{"compound": "hydroxylated m-ZrO₂(1̄11) at a bridging OH coverage of 4.5 nm⁻²", "system": "Zr atom (in C7H11NZr; bonded to N and 5 C, and to 3 O of the surface) of the adsorbed product of the step O-H* + O-Zr(C5H5)(NMe2)2* → (O)2Zr(C5H5)(NMe2)* + HNMe2 (earlier: ZrCp(NMe2)3 binds at O-H and loses NMe2 as HNMe2), at a coverage of 0.75/nm²", "method": "PBEsol ΔSCF on r2SCAN+rVV10 geometries", "remark": "its lab check passed, but had no case like this; its calibration, in a metal, may not carry over; the product may have lower forms; less sure for a transition metal in a compound", "Zr 3d5/2 binding energy (referenced to the vacuum level of the adsorbate-free surface, calibrated to one measured line) [eV]": 185.33}